First-principles data

At the DFT (PBE) level, orthorhombic BaNbO6PbZr (Pmm2) shows a volume per atom of 14.4 Å3/atom.

According to DFT (PBE), orthorhombic Ge3I4P4Zn3 (Imm2) has a density of states within about 0.4 eV of the Fermi energy of 0.323 states/eV per atom.